DFT-PBEsol predicts that TaNb2CrN2 in P4/nmm has a formation energy of -0.86 eV per atom.
HSE12s gives MgNi2In4 in R-3m a calculated band gap of 0.00 eV.